First-principles data

Task: estimate the DFT (PBE) result for TiHfPb2O6 [P4mm] (remark: doubtful).
Answer: mean electron mass 0.87 m_e

Task: estimate the HSE06@PBE result for SnZn2GeO6 [R3] (ε_biax = -0.75% in the (0001) plane).
Answer: computed smallest direct gap 2.979 eV

Task: estimate the DFT (PBEsol) result for TaNb3As2P2 [Cm].
Answer: lattice constant a 11.93 Å, lattice constant b 3.365 Å, lattice constant c 6.785 Å, density 8.540 g/cm³, mean distance to the nearest neighbour 2.536 Å and β of the conventional cell 106.5 °

Task: estimate the SevenNet-0 (machine-learned potential) result for Hg5CdS6 [P1].
Answer: bulk modulus 15 GPa

Task: estimate the PBE+D3(BJ) result for MoW3Se8 [Imm2] (ε_biax = -1% in the (001) plane).
Answer: computed band gap 0.77 eV

Q: What does DFT (PBE) give for Al10WNb [P312] (ε_biax = +2% in the (0001) plane) (remark: doubtful)?
A: The density of states within about 0.4 eV of the Fermi level is 0.314 states/eV per atom.

Q: What does DFT (PBE) give for SnGe [R-3m] (+2.25% uniaxial deformation along [11-20], cell otherwise fixed)?
A: The density of states within about 0.2 eV of the Fermi level is 0.066 states/eV per atom, the energy relative to the unstrained cell is 3.651 meV/atom and the uniaxial stress, positive in tension is 1.835 GPa.

Task: estimate the optB88-vdW result for Ge2Hf3C3Sn2 [R3m] (remark: doubtful: it includes the strain energy of another functional's geometry).
Answer: energy of formation 0.12 eV/atom

Q: What does DFT (PBE) give for K4SbVO6 [P3] (remark: without LO-TO splitting)?
A: The top optical phonon is 832 cm-1.

Task: estimate the DFT-LDA result for LaBa2SbO6 [R-3] (remark: doubtful: it includes the strain energy of another functional's geometry).
Answer: energy of formation -2.93 eV/atom

Q: What does r2SCAN meta-GGA give for Hf2CSi [Pmmn] (remark: doubtful)?
A: The mean distance to the nearest neighbour is 2.342 Å.

Task: estimate the MEAM (force field) result for CoFe2 [Fmmm].
Answer: volume 11.5 Å³/atom

Task: estimate the DFT (PBE) result for Co3Ag [Pm-3m] (using the RhCo3 cell parameters).
Answer: density of states within about 0.2 eV of the Fermi level 1.085 states/eV per atom, mean Fermi velocity 3.152 10⁵ m/s, spin polarisation near the Fermi level -74.65 %, shear modulus (Hill average) 92.33 GPa, Young's modulus (Hill average) 242.5 GPa and elastic constant C11 290.7 GPa

Q: What does DFT-LDA give for Ruddlesden–Popper Sn2Ba3O7 (remark: doubtful)?
A: The hole mass (harmonic mean over directions) is 1.317 m_e.

Task: estimate the PET-MAD-S 1.6 (machine-learned potential) result for SiGe [Amm2] (ε_biax = +2.4% in the (100) plane).
Answer: lowest optical phonon at the zone centre (negative if imaginary) 82.12 cm⁻¹

Task: estimate the DFT (PBEsol) result for Sn3Cd3Mg2O8 [C2].
Answer: hole mass (harmonic mean over directions) 0.732 m_e